Calculated properties

Within PBE0-D3(BJ)/SMD//B3LYP-D4 with no outer waters, the aqueous conversion of [WF6(H2O)] (capped trigonal prismatic, singlet) to [WF6] (octahedral, singlet) (balanced by liquid water) (remark: not checked against measurements) is found to have a standard free energy change ΔG° at 25 °C of -10.2 kJ/mol.

the aqueous conversion of [MoOF5]⁻ (octahedral, singlet) to [MoOF5(H2O)]⁻ (pentagonal bipyramidal, singlet) (balanced by liquid water) was studied in ωB97M-V/SMD//B3LYP-D4 with 12 explicit outer waters and a learned potential's vibrations (remark: not checked against measurements; unsure by about 10 kJ/mol), where its standard free energy change ΔG° at 25 °C equals 25.0 kJ/mol.

Within r²SCAN-D4/SMD//B3LYP-D4 with no outer waters, the aqueous conversion of [TiOCl(H2O)4]⁺ (distorted octahedral, singlet) to [TiCl(OH)2(H2O)3]⁺ (octahedral, singlet) (balanced by liquid water) (remark: not checked against measurements) is found to have a standard free energy change ΔG° at 25 °C of -7.2 kJ/mol.

the aqueous conversion of [TiBr(OH)3(H2O)2] (distorted octahedral, singlet) to [TiBr(OH)3] (tetrahedral, singlet) (balanced by liquid water) was studied in r²SCAN-D4/SMD//B3LYP-D4 with no outer waters (remark: not checked against measurements), where its standard free energy change ΔG° at 25 °C equals 8.7 kJ/mol.

Within PBE0-D3(BJ)/SMD//B3LYP-D4 with no outer waters, the aqueous conversion of [Bi(NH3)6(H2O)]³⁺ (capped octahedral, singlet) to [Bi(NH3)6]³⁺ (octahedral, singlet) (balanced by liquid water) (remark: not checked against measurements) is found to have a standard free energy change ΔG° at 25 °C of -0.2 kJ/mol.

the aqueous conversion of [Ce(C3H3O4)(OH)(H2O)6]²⁺ (square antiprismatic, singlet, ligand bound by 1 carboxyl O, protonated at carboxyl O) to [Ce(C3H3O4)(OH)(H2O)6]²⁺ (tricapped trigonal prismatic, singlet, ligand bound by 2 carboxyl O, protonated at carboxyl O) (ligand, in any protonation state: malonate) was studied in PBE0-D3(BJ)/SMD//B3LYP-D4 with no outer waters (remark: not checked against measurements), where its standard free energy change ΔG° at 25 °C equals 10.2 kJ/mol.

the aqueous conversion of [La(C2H6O7P2)(H2O)6]⁺ (square antiprismatic, singlet, ligand bound by 2 phosphoryl O, protonated at alcohol O and phosphoryl O ×2) to [La(C2H6O7P2)(H2O)7]⁺ (capped square antiprismatic, singlet, ligand bound by 2 phosphoryl O, protonated at alcohol O and phosphoryl O ×2) (balanced by liquid water; ligand, in any protonation state: 1-hydroxyethane-1,1-diphosphonate) was studied in LC-ωPBE-D3(BJ)/SMD//B3LYP-D4 with no outer waters (remark: not checked against measurements), where its standard free energy change ΔG° at 25 °C equals 8.8 kJ/mol.

Within LC-ωPBE-D3(BJ)/SMD//B3LYP-D4 with no outer waters, the aqueous conversion of [Cd(C2H6O7P2)(H2O)4] (octahedral, singlet, ligand bound by 2 phosphoryl O, protonated at alcohol O and phosphoryl O ×2) to [Cd(C2H6O7P2)(H2O)5] (octahedral, singlet, ligand bound by 1 phosphoryl O, protonated at alcohol O and phosphoryl O ×2) (balanced by liquid water; ligand, in any protonation state: 1-hydroxyethane-1,1-diphosphonate) (remark: not checked against measurements) is found to have a standard free energy change ΔG° at 25 °C of 15.8 kJ/mol.

the aqueous conversion of [Ga(C2H8N2)2(H2O)2]³⁺ (octahedral, singlet, ligand bound by 4 amine N) to [Ga(C2H8N2)(C2H9N2)(OH)(H2O)]³⁺ (trigonal bipyramidal, singlet, ligand bound by 3 amine N, protonated at amine N) (balanced by liquid water; ligand, in any protonation state: ethylenediamine) was studied in LC-ωPBE-D3(BJ)/SMD//B3LYP-D4 with no outer waters (remark: not checked against measurements), where its standard free energy change ΔG° at 25 °C equals 21.0 kJ/mol.

the aqueous conversion of [Ni(C4H4O4)(H2O)5] (octahedral, triplet, ligand bound by 1 carboxyl O) to [Ni(C4H4O4)(H2O)4] (octahedral, triplet, ligand bound by 2 carboxyl O) (balanced by liquid water; ligand, in any protonation state: succinate) was studied in LC-ωPBE-D3(BJ)/SMD//B3LYP-D4 with no outer waters (remark: not checked against measurements), where its standard free energy change ΔG° at 25 °C equals 7.1 kJ/mol.

the aqueous conversion of [Co(CH2N5)(H2O)5]²⁺ (octahedral, quintet, ligand bound by 1 ring N) to [Co(CH3N5)(OH)(H2O)4]²⁺ (octahedral, singlet, ligand bound by 1 ring N, protonated at ring N) (balanced by liquid water; ligand, in any protonation state: 5-aminotetrazolate) was studied in PBE0-D3(BJ)/SMD//B3LYP-D4 with no outer waters (remark: not checked against measurements; a ligand is largely a radical, so the oxidation state is only formal), where its standard free energy change ΔG° at 25 °C equals 53.4 kJ/mol.

the aqueous conversion of [Ga(NH3)3(OH)(H2O)2]²⁺ (octahedral, singlet) to [Ga(NH3)3(OH)]²⁺ (tetrahedral, singlet) (balanced by liquid water) was studied in LC-ωPBE-D3(BJ)/SMD//B3LYP-D4 with no outer waters (remark: not checked against measurements), where its standard free energy change ΔG° at 25 °C equals -15.0 kJ/mol.

the aqueous conversion of [Hf(C2H5O7P2)(OH)(H2O)3] (pentagonal bipyramidal, singlet, ligand bound by 3 phosphoryl O, protonated at alcohol O and phosphoryl O) to [Hf(C2H6O7P2)(OH)2(H2O)] (octahedral, singlet, ligand bound by 1 alcohol OH and 2 phosphoryl O, protonated at coordinated alcohol O and phosphoryl O ×2) (balanced by liquid water; ligand, in any protonation state: 1-hydroxyethane-1,1-diphosphonate) was studied in PBE0-D3(BJ)/SMD//B3LYP-D4 with no outer waters (remark: not checked against measurements), where its standard free energy change ΔG° at 25 °C equals -5.7 kJ/mol.

Within ωB97M-V/SMD//B3LYP-D4 with no outer waters, the aqueous conversion of [VF3(OH)(H2O)2] (distorted octahedral, doublet) to [VF3(OH)(H2O)] (trigonal bipyramidal, doublet) (balanced by liquid water) (remark: not checked against measurements) is found to have a standard free energy change ΔG° at 25 °C of 13.9 kJ/mol.

Within r²SCAN-D4/SMD//B3LYP-D4 with no outer waters, the aqueous conversion of [CrF(H2O)5]⁺ (octahedral, quintet) to [CrF(H2O)4]⁺ (square pyramidal, quintet) (balanced by liquid water) (remark: not checked against measurements) is found to have a standard free energy change ΔG° at 25 °C of -7.5 kJ/mol.

Within PBE0-D3(BJ)/SMD//B3LYP-D4 with no outer waters, the aqueous conversion of [W(OH)4(H2O)2] (distorted octahedral, triplet) to [W(OH)4(H2O)] (trigonal bipyramidal, triplet) (balanced by liquid water) (remark: not checked against measurements) is found to have a standard free energy change ΔG° at 25 °C of 1.3 kJ/mol.

Within r²SCAN-D4/SMD//B3LYP-D4 with no outer waters, the aqueous conversion of [In(NCS)(H2O)5]²⁺ (octahedral, singlet, ligand bound by 1 N) to [In(NCS)(H2O)6]²⁺ (pentagonal bipyramidal, singlet, ligand bound by 1 N) (balanced by liquid water; ligand, in any protonation state: thiocyanate) (remark: not checked against measurements) is found to have a standard free energy change ΔG° at 25 °C of 17.1 kJ/mol.

the aqueous conversion of [Ce(C3H2O4)(H2O)8]⁺ (tricapped trigonal prismatic, doublet, ligand bound by 1 carboxyl O) to [Ce(C3H2O4)(H2O)7]⁺ (square antiprismatic, doublet, ligand bound by 1 carboxyl O) (balanced by liquid water; ligand, in any protonation state: malonate) was studied in LC-ωPBE-D3(BJ)/SMD//B3LYP-D4 with no outer waters (remark: not checked against measurements), where its standard free energy change ΔG° at 25 °C equals -2.1 kJ/mol.

the conversion of singlet octahedral [CdCl2(H2O)4] to singlet trigonal bipyramidal [CdCl2(H2O)3] in aqueous solution (balanced by liquid water) was studied in ωB97M-V/SMD//B3LYP-D4 with no outer waters (remark: not checked against measurements), where its standard free energy change ΔG° at 25 °C equals -6.6 kJ/mol.

the aqueous conversion of [Co(C2O4)(H2O)4]⁺ (octahedral, singlet, ligand bound by 2 carboxyl O) to [Co(C2HO4)(OH)(H2O)3]⁺ (octahedral, quintet, ligand bound by 2 carboxyl O, protonated at carboxyl O) (balanced by liquid water; ligand, in any protonation state: oxalate) was studied in PBE0-D3(BJ)/SMD//B3LYP-D4 with no outer waters (remark: not checked against measurements), where its standard free energy change ΔG° at 25 °C equals 15.6 kJ/mol.

the aqueous conversion of [Co(C2H3O2)(OH)(H2O)4] (octahedral, quartet, ligand bound by 1 carboxyl O) to [Co(C2H3O2)(OH)(H2O)2] (tetrahedral, quartet, ligand bound by 1 carboxyl O) (balanced by liquid water; ligand, in any protonation state: acetate) was studied in ωB97M-V/SMD//B3LYP-D4 with 12 explicit outer waters and a learned potential's vibrations (remark: not checked against measurements; unsure by about 10 kJ/mol), where its standard free energy change ΔG° at 25 °C equals 36.0 kJ/mol.

the aqueous conversion of [Al(C2H3O3)(H2O)4]²⁺ (octahedral, singlet, ligand bound by 1 alcohol OH and 1 carboxyl O, protonated at coordinated alcohol O) to [Al(C2H3O3)(H2O)5]²⁺ (octahedral, singlet, ligand bound by 1 carboxyl O, protonated at alcohol O) (balanced by liquid water; ligand, in any protonation state: glycolate) was studied in LC-ωPBE-D3(BJ)/SMD//B3LYP-D4 with no outer waters (remark: not checked against measurements), where its standard free energy change ΔG° at 25 °C equals 30.1 kJ/mol.

the aqueous conversion of [NbO(C4H4O6)(OH)2]⁻ (distorted octahedral, singlet, ligand bound by 1 alcohol OH and 2 carboxyl O, protonated at alcohol O and coordinated alcohol O) to [NbO(C4H3O6)(OH)(H2O)]⁻ (octahedral, singlet, ligand bound by 1 alcohol O and 2 carboxyl O, protonated at alcohol O) (balanced by liquid water; ligand, in any protonation state: L-tartrate) was studied in ωB97M-V/SMD//B3LYP-D4 with no outer waters (remark: not checked against measurements), where its standard free energy change ΔG° at 25 °C equals 8.8 kJ/mol.

Within PBE0-D3(BJ)/SMD//B3LYP-D4 with no outer waters, the aqueous conversion of [Zn(C2H8N2)2(H2O)2]²⁺ (octahedral, singlet, ligand bound by 4 amine N) to [Zn(C2H8N2)2(H2O)]²⁺ (trigonal bipyramidal, singlet, ligand bound by 4 amine N) (balanced by liquid water; ligand, in any protonation state: ethylenediamine) (remark: not checked against measurements) is found to have a standard free energy change ΔG° at 25 °C of -6.7 kJ/mol.

the aqueous conversion of [Fe(CH2N5)(H2O)5]⁺ (octahedral, quintet, ligand bound by 1 ring N) to [Fe(CH2N5)(H2O)4]⁺ (trigonal bipyramidal, quintet, ligand bound by 1 ring N) (balanced by liquid water; ligand, in any protonation state: 5-aminotetrazolate) was studied in ωB97M-V/SMD//B3LYP-D4 with no outer waters (remark: not checked against measurements), where its standard free energy change ΔG° at 25 °C equals 11.5 kJ/mol.

Within PBE0-D3(BJ)/SMD//B3LYP-D4 with no outer waters, the aqueous conversion of [CeF5(H2O)2]⁻ (pentagonal bipyramidal, singlet) to [CeF5]⁻ (trigonal bipyramidal, singlet) (balanced by liquid water) (remark: not checked against measurements) is found to have a standard free energy change ΔG° at 25 °C of -12.6 kJ/mol.

Within PBE0-D3(BJ)/SMD//B3LYP-D4 with no outer waters, the aqueous conversion of [WO2(C6H6O7)(OH)]⁻ (distorted octahedral, singlet, ligand bound by 1 alcohol O and 2 carboxyl O, protonated at carboxyl O ×2) to [WO(C6H5O7)(OH)2]⁻ (octahedral, singlet, ligand bound by 1 alcohol O and 2 carboxyl O, protonated at carboxyl O) (balanced by liquid water; ligand, in any protonation state: citrate) (remark: not checked against measurements) is found to have a standard free energy change ΔG° at 25 °C of -10.3 kJ/mol.

the aqueous conversion of [Cu(C2HO4)(H2O)2] (roughly seesaw, singlet, ligand bound by 2 carboxyl O, protonated at carboxyl O) to [Cu(C2HO4)(H2O)] (T-shaped, singlet, ligand bound by 2 carboxyl O, protonated at carboxyl O) (balanced by liquid water; ligand, in any protonation state: oxalate) was studied in r²SCAN-D4/SMD//B3LYP-D4 with no outer waters (remark: not checked against measurements), where its standard free energy change ΔG° at 25 °C equals -0.4 kJ/mol.

the aqueous conversion of [Ca(C2H4NO2)(H2O)5]⁺ (pentagonal bipyramidal, singlet, ligand bound by 2 carboxyl O) to [Ca(C2H4NO2)(H2O)6]⁺ (capped trigonal prismatic, singlet, ligand bound by 1 carboxyl O) (balanced by liquid water; ligand, in any protonation state: glycinate) was studied in LC-ωPBE-D3(BJ)/SMD//B3LYP-D4 with no outer waters (remark: not checked against measurements), where its standard free energy change ΔG° at 25 °C equals 7.4 kJ/mol.

the aqueous conversion of [Ga(NH3)3(H2O)3]³⁺ (octahedral, singlet) to [Ga(NH3)3(H2O)2]³⁺ (trigonal bipyramidal, singlet) (balanced by liquid water) was studied in PBE0-D3(BJ)/SMD//B3LYP-D4 with no outer waters (remark: not checked against measurements), where its standard free energy change ΔG° at 25 °C equals 13.8 kJ/mol.

the aqueous conversion of [Si(C4H4O5)(OH)2(H2O)] (trigonal bipyramidal, singlet, ligand bound by 1 alcohol O and 1 carboxyl O, protonated at carboxyl O) to [Si(C4H5O5)(OH)3] (tetrahedral, singlet, ligand bound by 1 alcohol O, protonated at carboxyl O ×2) (balanced by liquid water; ligand, in any protonation state: L-malate) was studied in ωB97M-V/SMD//B3LYP-D4 with 12 explicit outer waters and a learned potential's vibrations (remark: not checked against measurements; unsure by about 10 kJ/mol), where its standard free energy change ΔG° at 25 °C equals 9.0 kJ/mol.

Within LC-ωPBE-D3(BJ)/SMD//B3LYP-D4 with no outer waters, the aqueous conversion of [Co(NH3)5(H2O)]²⁺ (octahedral, quartet) to [Co(NH3)5(H2O)]²⁺ (octahedral, doublet) (remark: not checked against measurements) is found to have a standard free energy change ΔG° at 25 °C of 19.1 kJ/mol.